Calculated properties

r2SCAN with HSE06 band edges run on monoclinic ZrO2 [P2_1/c, monoclinic], substitutional W on the Zr site (remark: spin-orbit coupling matters here, and is left out; less sure for a partly filled d or f shell; a charge may not be stable; the host's gap may be too narrow) finished: E(1-/0) - E_VBM = 4.92 eV, E_CBM - E(1-/0) = 0.29 eV, E(2-/1-) - E_VBM = 5.15 eV, E_CBM - E(2-/1-) = 0.05 eV
HSE06 run on Re on Mo's site beside O on S's site in free-standing monolayer 2H-MoS2 (remark: such values missed their lab check) finished: E(0/1+) - E_VBM = 1.49 eV, E_CBM - E(0/1+) = 0.73 eV, (+1/0) charge transition level relative to the vacuum level = -4.89 eV
r2SCAN+rVV10 with HSE06 band edges + a hydrogenic model with r2SCAN's band mass run on 2H-WS2 [P6_3/mmc, hexagonal], substitutional Ta on the W site (remark: spin-orbit coupling matters here, and is left out; less sure for a partly filled d or f shell; this method missed its lab check) finished: E(1-/0) - E_VBM = 0.09 eV, E_CBM - E(1-/0) = 1.49 eV
HSE06 run on m-HfO2, N in an interstitial position (remark: a lower state may be missing; the guest may have taken a host atom's site; the host's gap may be too narrow; this method missed its lab check) finished: E(3-/1-) - E_VBM = 3.51 eV, E_CBM - E(3-/1-) = 2.17 eV
HSE06 run on rutile TiO2 [P42/mnm], B on O's site (remark: an unsure finite-size correction; the host's gap is unsure) finished: E(4+/5+) - E_VBM = 3.32 eV, E_CBM - E(4+/5+) = 0.08 eV
HSE06 run on Cu2O [Pn-3m, cubic], substitutional Zn on the Cu site, most stable geometry for each charge state (remark: one charge would lose its carrier to a band; not checked against measurements) finished: E(1-/0) - E_VBM = 2.00 eV, dε(0/-1)/dP, referenced to the VBM = 7 meV/GPa, ∂(E_CBM − ε(0/-1))/∂P = 17 meV/GPa
DD-RSH-CAM run on wurtzite AlN, substitutional Sb on the Al site (remark: a charge may not be stable) finished: E(1-/0) - E_VBM = 5.38 eV, E_CBM - E(1-/0) = 1.02 eV, E(2-/1-) - E_VBM = 5.41 eV, E_CBM - E(2-/1-) = 0.99 eV, E(4-/2-) - E_VBM = 6.27 eV, E_CBM - E(4-/2-) = 0.12 eV
r2SCAN with HSE06 band edges run on zincblende SiC, substitutional Cr on the Si site (remark: less sure for a partly filled d or f shell; this method missed its lab check) finished: E(0/1+) - E_VBM = 0.58 eV, E_CBM - E(0/1+) = 1.64 eV [measured: SiC (4H, P63mc): defect level below the conduction band = 0.18 eV (for Cr, donor), defect level below the conduction band = 0.74 eV (for Cr, donor)]
HSE06 run on cubic Y2O3 [Ia-3], N on O's site next to a vacancy of O, in its lowest form at each charge (remark: its two charges lie on unlike sites or axes; not checked against measurements) finished: E(1-/0) - E_VBM = 4.55 eV, dε(0/-1)/dP, referenced to the VBM = 10 meV/GPa, ∂(E_CBM − ε(0/-1))/∂P = 19 meV/GPa
r2SCAN+rVV10 + SOC run on C adatom on a freestanding h-BN monolayer (remark: such values missed their lab check) finished: E(0/1+) - E_VBM = 0.22 eV, (+1/0) charge transition level relative to the vacuum level = -5.82 eV, E(1-/0) - E_VBM = 2.89 eV, (0/-1) charge transition level relative to the vacuum level = -3.15 eV, E(2-/1-) - E_VBM = 5.15 eV, (-1/-2) charge transition level relative to the vacuum level = -0.90 eV
DD-RSH-CAM run on alpha-Al2O3, substitutional Y on the Al site (remark: the host's gap may be too wide; the carriers may be the host's own) finished: E(0/1+) - E_VBM = 1.69 eV, E_CBM - E(0/1+) = 8.29 eV, E(2-/0) - E_VBM = 9.50 eV, E_CBM - E(2-/0) = 0.48 eV
r2SCAN+rVV10 with HSE06 band edges run on α-SnO, substitutional Au on the Sn site (remark: an unsure finite-size correction; spin-orbit coupling matters here, and is left out; less sure for a partly filled d or f shell; a charge may not be stable; this method missed its lab check) finished: E(2-/1-) - E_VBM = 0.19 eV, E_CBM - E(2-/1-) = 0.08 eV
HSE06 run on Ir-for-Mo substitution in a freestanding 2H-phase MoSe2 monolayer (remark: such values missed their lab check) finished: E(1-/0) - E_VBM = 1.59 eV, E_CBM - E(1-/0) = 0.38 eV, (0/-1) charge transition level relative to the vacuum level = -4.13 eV
r2SCAN with HSE06 band edges run on α-quartz SiO2 [P3221], Nb on Si's site (remark: less sure for a partly filled d or f shell; the host's gap may be too narrow; this method missed its lab check) finished: E(0/1+) - E_VBM = 4.85 eV, E_CBM - E(0/1+) = 2.94 eV
r2SCAN+rVV10 run on lone O adatom on free-standing phosphorene-like (puckered) monolayer GeS (remark: the same atoms are lower as another defect; an unsure charge correction; such values missed their lab check) finished: E(0/2+) - E_VBM = -0.61 eV, E_CBM - E(0/2+) = 2.59 eV, (+2/0) charge transition level relative to the vacuum level = -5.95 eV, E(2-/0) - E_VBM = 1.82 eV, E_CBM - E(2-/0) = 0.16 eV, (0/-2) charge transition level relative to the vacuum level = -3.51 eV
PBEsol on r2SCAN geometries run on an extra Sr atom in amorphous SiO2, mean over cells' lowest sites (remark: not checked against measurements; a learned potential made the glass) finished: E(0/2+) - E_VBM = 3.65 eV
HSE06 run on N on O's site in amorphous InGaZnO4 (cooled at 3 K/ps), at an O site originally bonded to Zn at 1.99 Å, In at 2.03 Å, In at 2.05 Å (remark: a learned potential made the glass; not checked against measurements, and a related check on crystals missed; one site in one model) finished: E(1-/1+) - E_VBM = 1.75 eV
r²SCAN run on diamond cubic Si, Au in an interstitial position, total magnetic moment 0 μB for q = +1 and 1 μB for q = 0 (remark: one charge is never the lowest (negative U); this method missed its lab check) finished: E(0/1+) - E_VBM = 0.66 eV, E_CBM - E(0/1+) = 0.11 eV
dielectric-dependent range-separated hybrid r2SCAN run on P_Se point defect in suspended monolayer 1T-HfSe2 (remark: such values missed their lab check) finished: E(1+/2+) - E_VBM = -0.06 eV, E_CBM - E(1+/2+) = 2.12 eV, (+2/+1) charge transition level relative to the vacuum level = -6.56 eV, E(1-/1+) - E_VBM = 0.49 eV, E_CBM - E(1-/1+) = 1.56 eV, (+1/-1) charge transition level relative to the vacuum level = -6.00 eV
DD-RSH-CAM run on sinoite (Si2ON2), substitutional Mo on the Si site (remark: less sure for a partly filled d or f shell; the host's gap may be too wide) finished: E(3-/1-) - E_VBM = 7.14 eV, E_CBM - E(3-/1-) = 0.97 eV
HSE06 run on zinc-blende CdS [F-43m], interstitial C (remark: a lower state may be missing; a charge may not be stable; this method missed its lab check) finished: E(3+/4+) - E_VBM = 0.29 eV, E_CBM - E(3+/4+) = 1.81 eV
HSE06 run on wurtzite CdSe [P6_3mc, hexagonal], substitutional Na on the Cd site (remark: spin-orbit coupling matters here, and is left out; a charge may not be stable; not checked against measurements) finished: E(0/1+) - E_VBM = 0.08 eV, E_CBM - E(0/1+) = 1.51 eV
r2SCAN+rVV10 on r2SCAN geometries run on an extra Ru atom in amorphous Si2N2O, mean over cells' lowest sites (remark: not checked against measurements; a learned potential made the glass; the guest binds to a flaw of the glass in some cells) finished: E(1+/2+) - E_VBM = 0.24 eV, E(0/1+) - E_VBM = 0.88 eV, E(1-/0) - E_VBM = 1.79 eV
DD-PBE0 on r2SCAN geometries run on one extra Ga atom in organosilicate glass (SiCOH) with a 1:1 methyl:Si ratio, averaged over cells with only the lowest-energy site of each counted (remark: not checked against measurements; the glass is a bond-switching model) finished: E(1+/2+) - E_VBM = 1.67 eV, E(0/1+) - E_VBM = 6.18 eV
r2SCAN with HSE06 band edges run on ordered In0.125Al0.875N [Cm, monoclinic], substitutional Ir on the Al site, ordered-alloy cell, site 4b, N coordination number 4, mean interatomic distance to these N atoms 1.90 Å (remark: spin-orbit coupling matters here, and is left out; less sure for a partly filled d or f shell; the host's gap may be too narrow) finished: E(1+/2+) - E_VBM = 1.41 eV, E_CBM - E(1+/2+) = 3.12 eV, E(0/1+) - E_VBM = 2.22 eV, E_CBM - E(0/1+) = 2.31 eV, E(1-/0) - E_VBM = 3.18 eV, E_CBM - E(1-/0) = 1.35 eV
dielectric-dependent range-separated hybrid r2SCAN run on Mo_Hf point defect in suspended monolayer 1T-HfS2 (remark: such values missed their lab check) finished: E(1-/0) - E_VBM = 1.37 eV, E_CBM - E(1-/0) = 1.68 eV, (0/-1) charge transition level relative to the vacuum level = -6.12 eV
DD-PBE0 on r2SCAN geometries run on Ga_i in amorphous Si3N4, averaged over cells with only the lowest-energy site of each counted (remark: not checked against measurements; a learned potential made the glass; the guest binds to a flaw of the glass in some cells; charge or spin leaves the guest in some cells) finished: E(0/1+) - E_VBM = 3.26 eV
r2SCAN with HSE06 band edges run on alpha-Si3N4, Au in an interstitial position (remark: a lower state may be missing; spin-orbit coupling matters here, and is left out; less sure for a partly filled d or f shell; a charge may not be stable; the carriers may be the host's own; the host's gap may be too narrow) finished: E(3-/1-) - E_VBM = 5.96 eV, E_CBM - E(3-/1-) = 0.17 eV
HSE06 run on tetragonal BaTiO3, As in an interstitial position (remark: the perfect host is probably unstable at 0 K; a lower state may be missing; a charge may not be stable; the host's gap is unsure; this method missed its lab check) finished: E(3+/4+) - E_VBM = 1.21 eV, E_CBM - E(3+/4+) = 2.15 eV
rev-vdW-DF2 run on free-standing ML β-ZrNCl containing one Nb_Zr point defect (remark: a shallow level, mostly set by the cell's size; depends on the cell's size; such values missed their lab check) finished: E(0/1+) - E_VBM = 1.55 eV, E_CBM - E(0/1+) = 0.36 eV, (+1/0) charge transition level relative to the vacuum level = -5.33 eV
G0W0@r2SCAN + r2SCAN relaxation energies run on B4C [Cm, monoclinic], Ta in an interstitial position (remark: a lower state may be missing; spin-orbit coupling matters here, and is left out; less sure for a partly filled d or f shell; the host's gap may be too narrow; not converged with the cell's size; not checked against measurements) finished: E(3-/1-) - E_VBM = 3.25 eV
rev-vdW-DF2 run on I on Se's site in free-standing monolayer InSe (remark: depends on the cell's size; its spin or shape changed in this method; such values missed their lab check) finished: E(1-/0) - E_VBM = 1.77 eV, E_CBM - E(1-/0) = -0.31 eV, (0/-1) charge transition level relative to the vacuum level = -4.39 eV